Calculated properties

r2SCAN predicts that PbTe3 (P4/nmm) has a volume of 33.5 Å3/atom.
PBEsol gives CoSn (P2_1/c) (on the lattice of IrSn) (remark: doubtful: the average over energy may be far from the value at the Fermi level itself, and can even change the other way) a DOS within ~0.4 eV of EF of 0.836 states/eV per atom.
HISS predicts that indium monoselenide (C2/m) (-2% uniaxial strain along [100]) (remark: doubtful: the k-points may have missed a band edge, or a crossing of bands) has a theoretical lowest direct band-gap energy E_dir of 2.459 eV. Measurements on unstrained InSe (layered) find a smallest direct gap of 1.42 eV (optical).
PBEsol gives Mn3Ir (Pm-3m) (remark: doubtful: the cell is unstable against strain in DFT) an isotropic shear modulus μ (Hill approximation) of 182.8 GPa, a Young's modulus E in the Hill approximation of 459.3 GPa, a C11 of 474.6 GPa, a C12 of 234.1 GPa, a C44 of 242.0 GPa and a VRH Poisson's ratio of 0.256.